Simulation summary

r²SCAN gives CrW2 (space group C2/m) a mean distance from the Cr site to its 8 nearest neighbours of 2.649 Å.